Simulation summary

formula; case; functional; remark; thermochemical threshold at 0 K [eV]
the gas-phase dissociative ionization e⁻ + BCl2(PH3) → BCl(PH3)⁺ + Cl + 2 e⁻; -; CCSD(T)//ωB97X-D3(BJ); not checked against measurements; 11.22
the gas-phase dissociative electron attachment e⁻ + CrOCl4 → CrOCl3⁻ + Cl; -; PBE0-D3(BJ)//ωB97X-D3(BJ); not checked against measurements; -3.66
the gas-phase dissociative electron attachment e⁻ + nBuNH2 → CH3CH2CH2CH2NH + H⁻; parent molecule: butylamine; r²SCAN-D4//ωB97X-D3(BJ); not checked against measurements; 3.29
the gas-phase ion-pair formation e⁻ + WFCl3 → WFCl2⁺ + Cl⁻ + e⁻; -; CCSD(T)//ωB97X-D3(BJ); "not checked against measurements; a ground state's spin is unsure"; 8.50
production of CF3⁻ plus SnH3 by dissociative attachment of a free electron to vapor-phase SnH3(CF3); -; PBE0-D3(BJ)//ωB97X-D3(BJ); not checked against measurements; 1.19
gas-phase dissociative ionization e⁻ + SiH(vinyl) → Si(vinyl) + H⁺ + 2 e⁻; -; PBE0-D3(BJ)//ωB97X-D3(BJ); not checked against measurements; 16.67
the gas-phase dissociative electron attachment e⁻ + SiPh(OMe)2 → SiPh(OMe)⁻ + OCH3; -; r²SCAN-D4//ωB97X-D3(BJ); not checked against measurements; 2.49
the gas-phase dissociative ionization e⁻ + Ni(CO)3(N2) → Ni(CO)2(N2)⁺ + CO + 2 e⁻; -; PBE0-D3(BJ)//ωB97X-D3(BJ); "not checked against measurements; the double hybrid and the other functionals disagree"; 8.64